DFT results

Crystal  System  Theory  Remark  BDE(0 K) [eV]
AlCl2(OSiH3) → AlCl2 + SiH3O (gas phase)  -  B2GP-PLYP-D3(BJ)//ωB97X-D3(BJ)  not checked against measurements  5.75
gas-phase dissociation GeHEt → GeEt + H  -  PBE0-D3(BJ)//ωB97X-D3(BJ)  not checked against measurements  2.80
gas-phase HCS fragmenting into CH and atomic sulfur  -  CCSD(T)//ωB97X-D3(BJ)  not checked against measurements  5.93
gas-phase dissociation SnH2(py) → SnH2 + pyridine  py: pyridine  CCSD(T)//ωB97X-D3(BJ)  not checked against measurements  0.96